Calculations on monoclinic (P21/c) Hf0.5Zr0.5O2 with Mg on 3.12% of the cation sites, compensating vacancies on 1.56% of the O sites and uncompensated vacancies on 3.12% of the O sites (stress-free, one quasi-random Zr16Hf15MgO61 cell) with r2SCAN+rVV10 (remark: not checked against measurements) yield an average clamped static dielectric constant of 18.6, a direction-averaged optical permittivity of 5.17, a lowest principal static dielectric constant at constant strain of 15.3, an ε$_{2}$^S (static, ε$_{1}$^S ≤ ε$_{2}$^S ≤ ε$_{3}$^S, principal values) of 19.3 and a highest principal static k value at fixed strain of 21.3.
With DFT (r2SCAN), we obtain for cubic Ir (Fm-3m, No. 225) (under [221] uniaxial tensile stress) (remark: past the first instability in r2SCAN) a lateral strain ε$_{lat}$ parallel to [1-10] at 7.5% axial extension of -1.0 %, a lateral strain ε$_{lat}$ parallel to [1-10] at 8.8% axial extension of -1.2 %, a lateral strain ε$_{lat}$ parallel to [1-10] at 10% axial extension of -1.4 %, a lateral strain ε$_{lat}$ parallel to [1-10] at 11.2% axial extension of -1.6 % and a lateral strain ε$_{lat}$ parallel to [1-10] at 12.5% axial extension of -1.8 %.
Calculations on the reaction [CH3O]* + Ru(EtCp)(dmpd) → dmpd* + [CH3O]Ru(EtCp) (Ru(EtCp)(dmpd) = (2,4-dimethylpentadienyl)(ethylcyclopentadienyl)ruthenium) at a full inhibitor layer of trimethoxy(propyl)silane (bound by Si(nPr)(OMe)3 → SiC5H13O2* + CH3O*; 1.7 per nm²), less one molecule per cell, on clean TiN (100) facet (1.78 nm² supercell) with r2SCAN+rVV10 (remark: not checked against measurements) yield a net reaction energy with reactants and products at infinite separation of 1.95 eV.
With ωB97M-V//ωB97X-D3(BJ), we obtain for the gas-phase ion-pair dissociation e⁻ + InCl$_{3}$(CO) → InCl$_{2}$(CO)⁺ + Cl⁻ + e⁻ (remark: not checked against measurements) a thermochemical onset at 0 K of 7.87 eV.
Calculations on the reaction Nb(CH3)3Cl2(g) + 3 SiH3N(CH3)2(g) → NbSi2(s) + 3 CH3NCH2(g) + SiCl2(g) + 9/2 H2(g) + 3 CH4(g) with RPBE//rev-vdW-DF2 (remark: this method missed its lab check, putting depositions too far uphill) yield an electronic energy change of the reaction, ΔE of 0.43 eV, a Gibbs free energy change at 200 °C for gaseous reactants and products each at 1 bar of -4.31 eV, a Gibbs free energy change at 300 °C for gaseous reactants and products each at 1 bar of -5.19 eV and a Gibbs free energy change at 400 °C for gaseous reactants and products each at 1 bar of -6.06 eV.
Calculations on anatase TiO2 with 1 La for Ti and 1 F for O in 16 formula units (lowest arrangement found, stress-free, space group Pm) with DD-PBE0 on r2SCAN+rVV10 geometries (remark: not checked against measurements) yield a computed band-gap energy of 3.5 eV.
With r2SCAN-D4//ωB97X-D3(BJ), we obtain for gaseous IrF(CO)2 (name: dicarbonylfluoroiridium) (remark: not checked against measurements) a vertical ionization energy of 9.80 eV, an adiabatic IP of 9.71 eV, an electron affinity at the fixed neutral geometry of 1.36 eV, an EA (adiabatic) of 1.94 eV and a vertical detachment energy of the anion of 2.48 eV.
With DFT (PBEsol), we obtain for polar orthorhombic (Pca21) Hf0.5Zr0.5O2 ((101) film at -3% biaxial strain, one quasi-random Hf16Zr16O64 cell, single domain, axis 1 the long one and 3 along the polarization as counted from fluorite) (remark: not checked against measurements) a piezoelectric stress constant e33 of -1.97 C/m2, a piezoelectric stress constant e31 of -1.47 C/m2, a piezoelectric stress constant e32 of -2.23 C/m2, a piezoelectric stress constant e15 of -0.25 C/m2 and a piezoelectric stress constant e24 of 0.70 C/m2.
Calculations on a Ga atom (bonded to 4 O; 3.53 Å from the defect) at interstitial H (charge -1; as H on metal; nearest metals Zn at 1.7 Å, In at 1.9 Å, Zn at 3.2 Å, Ga at 3.3 Å and Ga at 3.3 Å) in amorphous multicomponent oxide with In, Ga and Zn cations in a mole ratio of 1:1:2 with DFT (r2SCAN) (remark: such values missed their lab check; a learned potential made the glass; usually not the lowest form at this charge) yield a NQCC C_Q for Ga-71 of -12.9 MHz and a quadrupolar asymmetry of 0.55.
With B3LYP-D4/C-PCM with 12 explicit outer waters, we obtain for [RuF(H2O)5]2+ in water (spin-1/2 octahedral complex) an average ruthenium–fluorine bond length of 1.979 Å, a mean ruthenium–oxygen distance for inner-sphere water ligands of 2.064 Å, a number of H-bonds donated to outer-shell waters of 10 and a H-bond count with outer waters (solute as acceptor) of 2.
With rev-vdW-DF2//r2SCAN+rVV10, we obtain for the reaction AsH3(g) → AsH2* + H* (dissociative adsorption) at the two atoms of one dimer (bare Ge and bare Ge) on clean Si(001)-2×1 (2.36 nm² cell) (remark: not checked against measurements; the adsorbed state is at another site) a precursor-state adsorption energy before reaction (negative = bound) of -0.81 eV.
With optB86b-vdW, we obtain for bilayer ZrSe$_{2}$ (antiparallel, AbC AcB stacking) (strain: -2% biaxial, stacking order: bottom → top, anions: uppercase) (remark: not checked against measurements; rough, as the gap is nearly or fully closed) a VBM energy with the top-side vacuum level set to zero of -5.413 eV and a conduction band edge with respect to the vacuum level above the slab of -5.366 eV.